PET-OMAD-S (machine-learned potential) gives monoclinic PdAu2AgCu2Sn2 (#6) a polycrystalline shear modulus in the Voigt-Reuss-Hill approximation of 27.12 GPa, an E_VRH of 75.28 GPa, a largest normal-mode wavenumber at the simulation cell's Brillouin-zone center of 179.4 cm^-1, an excess enthalpy over a mechanical mixture of Pm Pd3AgCu2Sn2 and Pm Au3AgCu2Sn2 of -12.05 meV per atom, a polycrystalline Poisson's ratio ν (Hill average) of 0.388 and a longitudinal wave velocity of the polycrystalline aggregate of 3.475 km s⁻¹. GGA-PBEsol predicts that a neutral Mg-on-Si antisite defect (Mg_Si) in chalcopyrite MgSiN2 (#122) (32-atom cell) has a total spin moment m_s of the cell of 2 μB and a largest local spin magnetic moment μ_spin of 0.231 μB. WC gives tetragonal CsK3 (#123) a theoretical electronic band gap of 0.00 eV. r2SCAN+rVV10 predicts that cubic PbNbO3 (#221) has a density of states within about 0.4 eV of the Fermi energy of 0.367 states/eV per atom.